Computed values

tetragonal P42/nmc ZrO₂ with Tb substituting 18.8% of the cation sites and charge-compensating vacancies on 4.69% of the O sites, zero stress, one Zr₂₆Tb₆O₆₁ special quasirandom structure (SQS) / r²SCAN+rVV10 (remark: not checked against measurements; the tetragonal cell is distorted, and is tetragonal only on average; nearer to cubic than to tetragonal) / Hill bulk modulus: 188 GPa / Hill shear modulus: 65 GPa
hydroxylated α-cristobalite SiO₂(101) (single silanols, 4.9 OH/nm²), band of the bend of OH bonded to Si (mixed with the Si-O stretch of OH bonded to Si; motion of the slab's own bonds; the higher in wavenumber of 2 such; 4 modes per cell) at the reacting site before the step O-SiMe3* + Al2Me6 → O-Al2Me5* + SiMe4 (earlier: SiMe3(NMe2) binds at O-H and loses NMe2 as HNMe2), 1.6 nm² per periodic cell / r²SCAN+rVV10 (remark: such values missed their lab check in r2SCAN+rVV10) / harmonic wavenumber of the band's lowest mode: 964 cm-1 / harmonic wavenumber of the band's highest mode: 985 cm-1
AlN (space group P6₃mc), cleavage along a (101̄0) plane doped with Sb at N sites, wurtzite, 1.62 Sb atoms/nm² (1 per 4 primitive surface cells), charge-neutral supercell, cleaved across an interlayer spacing of 1.79 Å, both faces terminated by Al and N, Sb at the relaxed surface after cleavage / r²SCAN / Bader charge of Sb: -1.81 e / shortest Sb-Al distance: 2.533 Å / height of Sb above the outermost host atom: 1.35 Å
step MoOCl₃* + Si* → MoOCl₂* + SiCl* on Mo(110) with a preadsorbed Si coverage of 10.7 nm⁻², slab cell with a surface area of 1.12 nm² / harmonic transition-state theory on optB88-vdW//rev-vdW-DF2 (remark: the same calculation in rev-vdW-DF2 missed its lab check on clean surfaces' barriers; the surface itself rearranges; an adsorbed state may be short-lived; may be too fast, as any rise to the separated fragments isn't counted) / log10 of the forward rate constant in s⁻¹ (200 °C, per site at unit coverages): 9.9 / log10 of the forward rate constant in s⁻¹ (300 °C, per site at unit coverages): 10.3 / log10 of the forward rate constant in s⁻¹ (400 °C, per site at unit coverages): 10.7
Ir(CF3COCHCOCF3)(CO)₂ adsorbed on Ir(100), hfac: hexafluoroacetylacetonate / detailed balance with unit sticking on r²SCAN+rVV10//rev-vdW-DF2 (remark: the same calculation in rev-vdW-DF2 missed its lab check on binding energies) / log10 of the desorption rate constant in s⁻¹ (200 °C): -26.4 / log10 of the desorption rate constant in s⁻¹ (300 °C): -18.6 / log10 of the desorption rate constant in s⁻¹ (400 °C): -13.1
6-layer stack of BN in Ab Bc Ab Ca Ab Bc stacking, registry given bottom first, anions in caps / LDA (remark: not checked against measurements) / valence band maximum relative to the vacuum above: -5.886 eV / conduction band minimum relative to the vacuum above: -1.847 eV
zinc-blende GaAs (space group F4̄3m), Pt_Ga center, charge -2, spin 1/2, about Cs symmetry, nucleus: Pt with 4 As at 2.41 to 2.42 Å, part of the defect and with the most spin / r²SCAN on HSE06 geometries / net spin on the atom (in its Voronoi cell): 0.396 electrons
bare GaN(10-10), ordered monolayer of the sulfonic acid C6H6O3S (R-SO3H → RSO3* + H*, R = phenyl, H* on a surface anion), 3.04 molecules per nm², 1 per cell / rev-vdW-DF2 / mean number of bonds to the surface: 2 per molecule / mean bond length from the molecule's O to the surface's Ga: 2.00 Å
amorphous indium-zinc oxide (2:1 In:Zn), O atom (bonded to 3 In and 1 Zn; 3.48 Å from the defect) at two interstitial H from a split H2 (charge 0; as one H on metal and a hydroxyl; the metals nearest to either H are Zn at 1.8 Å, In at 2.0 Å, Zn at 2.5 Å, In at 2.6 Å and In at 2.6 Å) / r²SCAN (remark: such values missed their lab check; a learned potential made the glass) / quadrupole coupling C_Q of ¹⁷O: 3.25 MHz / field-gradient asymmetry η: 0.40
interstitially incorporated Mo in amorphous Y₂O₃, net charge +3, mean of the cells / PBEsol on r²SCAN geometries (remark: not checked against measurements; a learned potential made the glass; an electronic state is unsure; a lower path may be missing; the glass settles at the lowest site, which raises the barrier) / barrier to migrate 10 Å from its lowest site: 4.18 eV
monoclinic HfO₂ (space group P2₁/c), (S_O + S_O) complex, charge +1, spin 1/2, on the O site with 3 Hf at a mean 2.08 Å and the O site with 3 Hf at a mean 2.08 Å, about C1 symmetry, nucleus: O with 4 Hf at 2.17 to 2.24 Å, 2.78 Å from the atom with the most spin / r²SCAN on HSE06 geometries (remark: this charge is never the stable one; the sign means little, as η is near 1) / quadrupole coupling eQVzz/h of ¹⁷O: -0.77 MHz
Ta₂Si (space group I4/mcm), free-standing (101) slab, 1.76 nm thick,, 27-atomic-layer slab, both surfaces Ta-terminated, unrelaxed spacing of 0.34 Å to the subsurface Si layer, T = 300 K, transport along [010] / PBEsol + non-self-consistent spin-orbit coupling on rescaled r²SCAN geometries (remark: not checked against measurements) / ballistic conductance per width: 3.54 G₀/nm / ballistic conductance per cross-sectional area: 0.156 ×10¹⁵ S/m² / ratio to the bulk's ballistic conductance per area: 0.608 / ratio to the bulk's conductivity (at the same constant relaxation time): 0.199
amorphous In-Ga-Zn oxide (In:Ga:Zn = 1:1:2), Zn atom (bonded to 4 O; 2.86 Å from the defect) at an O vacancy (charge +2; the missing O was bonded to 4 Zn; nearest metals Zn at 1.9 Å, Zn at 2.2 Å, Zn at 2.4 Å, Zn at 2.7 Å and Zn at 2.9 Å) / r²SCAN (remark: not checked against measurements; a learned potential made the glass; without the cell's charged background, about 0.2 eV higher per unit of positive charge; with the core hole its sign may differ) / initial-state Zn 1s binding-energy shift (relative to its element's mean in the defect-free film): 0.33 eV / initial-state Zn 1s binding-energy shift (relative to the same atom without the defect): 0.06 eV
a-InGaZnO (In:Ga:Zn = 5:1:3), O atom (bonded to 3 In and 1 Ga; 3.26 Å from the defect) at interstitial H (charge +1; as a hydroxyl; nearest metals In at 2.6 Å, In at 2.6 Å, In at 2.7 Å, In at 2.7 Å and In at 2.8 Å) / r²SCAN (remark: such values missed their lab check; a learned potential made the glass) / quadrupole coupling C_Q of ¹⁷O: -2.40 MHz / field-gradient asymmetry η: 0.46
O interstitial near the Al₂O₃/4H-SiC(0001) interface, 0.4 Å into the amorphous Al2O3 from interface 2, the C face, (000-1), of 4H-SiC against Al2O3, bonded to 3 Si at charge +2, bonded to 2 Al + 1 C at charge -2 / HSE06 (remark: one site in one model; the defect moves or rebonds away from this site; its depth differs with its charge) / net spin moment (charge state +2): 0.00 μB / length of the O atom's shortest bond, to Si (charge state +2): 1.763 Å / intrinsic atomic orbital (IAO) charge of the O atom (charge state +2): -0.79 e
GaN (P63mc) at a doping level of 2.7×10²¹ cm⁻³ (6.25% substitution of Ga by Sc), neutral dopants in a periodic supercell, undoped r2SCAN lattice parameters, without SOC / r²SCAN (remark: the same calculation in HSE06 missed its lab check) / calculated change in the band gap on doping (between the host-like band edges): 0.205 eV
the third intermediate in the aqueous cleavage of the Si-N bond of SiF3-NHBH2 (a cluster model of SiBN) by water (helped by H3PO4), 3 further explicit waters, etchant at 1 mol/L, associative path; at this point: adduct / B3LYP-D4/C-PCM / Si-N distance (bond to the leaving group): 2.013 Å / Si-O distance (new bond): 1.653 Å / angle between the new bond and the bond to the leaving group: 87 degrees
subsurface interstitial N under the Si-terminated PtSi(011) surface, axes b < a < c, 1.3 N atoms/nm², most stable site 2.37 to 4.73 Å deep / r²SCAN+rVV10 on rescaled rev-vdW-DF2 geometries (remark: the same calculation in rev-vdW-DF2 missed its lab check on pure metals; reference state: metastable, as a structure with a displaced host atom lies lower) / energy relative to N on the surface: 0.18 eV
amorphous Ga₂O₃, O atom (bonded to 3 Ga at 1.81 to 1.86 Å), quenched sample no. 7, free of defects / r²SCAN with semicore states (remark: such values missed their lab check; a learned potential made the glass) / quadrupole coupling C_Q of ¹⁷O: 5.37 MHz
bare (100) face of TiN, N atom (bonded to 2 C and Sn; N-C 1.44 to 1.45 Å, N-Sn 2.03 Å; one of 2 alike) of intact adsorbed Sn(NMe2)4, surface concentration Γ = 0.86 nm⁻² / RPBE ΔSCF on r²SCAN+rVV10 geometries (remark: not checked against measurements; at best metastable, as a reacted form is lower; the hole is probably overscreened in this small cell) / core-level N 1s binding-energy shift (relative to N bonded to 2 C and Sn in gaseous Sn(NMe2)4, after adding the adsorbate-free surface's work function): -1.58 eV
the aqueous cleavage of the Si-O bond of Si(OH)3-OH by water, 6 further explicit waters, in pure water, associative path / ωB97M-V/C-PCM//B3LYP-D4 (remark: this method missed its lab check; in ωB97M-V/SMD it lies below a neighboring minimum, so is no barrier from that side) / Gibbs energy of the first transition state relative to the separated reactants (Si-O forms and H transfer, 25 °C): 77.8 kJ/mol
α-Al₂O₃, (Ca_Al + Hf_Al) complex, charge +1, spin 1/2, about C1 symmetry, nucleus: Al with 6 O at 1.80 to 2.01 Å, 1.97 Å from the atom with the most spin / PBEsol on HSE06 geometries (remark: the isotropic part lacks core polarization) / isotropic ²⁷Al hyperfine coupling a: -12.7 MHz / axial ²⁷Al hyperfine coupling b (A∥ = a + 2b): -0.58 MHz
the gas-phase protolysis Ti(N(CH3)2)3Cp + HI → Ti(N(CH3)2)3I + CpH / ωB97X-D3(BJ) / Ti-C distance (reacting bond in the first reactant): 2.39 Å / Ti-C Mayer bond order (reacting bond in the first reactant): 1.74 / Hirshfeld charge on the Ti in the first reactant: 0.44 e / H-I distance (reacting bond in the second reactant): 1.61 Å / H-I Mayer bond order (reacting bond in the second reactant): 0.99
a-InGaZnO (In:Ga:Zn = 1:3:6), Ga atom (bonded to 4 O; 2.66 Å from the defect) at an O vacancy (charge 0; the missing O was bonded to 2 Ga and 2 Zn; nearest metals Ga at 1.5 Å, Zn at 1.6 Å, Zn at 2.3 Å, Ga at 2.7 Å and Ga at 3.5 Å) / LAK on r²SCAN geometries (remark: such values missed their lab check; a learned potential made the glass) / quadrupole coupling C_Q of ⁷¹Ga: -33.0 MHz